First-principles data

compound	space group	case	theory	remark	result
NaCdI₃	C2/m	-	HSE06+D3(BJ)	doubtful	electron effective mass 0.80 m_0
ordered Mg₀.₅Zn₀.₅Se	R3m	at 1.5 GPa	r²SCAN	-	relative change in volume ΔV/V0 -2.482 %
ordered Sn₀.₀₆₂₅Ge₀.₇₅Si₀.₁₈₇₅	P3m1	-	TM	doubtful: it includes the strain energy of another functional's geometry	formation energy per atom 0.05 eV per atom
La3YO	Pm-3m	-	HSE	without LO-TO splitting	highest phonon wavenumber at q = 0 (without LO–TO splitting) 262 cm^-1
CaCdVO4	Cm	-	GGA-PBEsol	-	highest spin magnetic moment among all atomic sites 0.819 μ_B
Hg2Zn3SSe4	R3m	+1.2% biaxial strain in the (11-20) plane	PET-OMAD-S (machine-learned potential)	without LO-TO splitting	highest phonon wavenumber at q = 0 (without LO–TO splitting) 299 cm^-1
SrCuNiZn₂	Cmcm	on the lattice of SrNiAuZn2	GGA-PBEsol	without LO-TO splitting	highest phonon wavenumber at q = 0 (without LO–TO splitting) 187 cm^-1
ordered Sn₀.₅Si₀.₅O₂	P2/c	-	DFT-LDA	doubtful	reciprocal of the direction-averaged inverse hole effective mass 2.000 m_0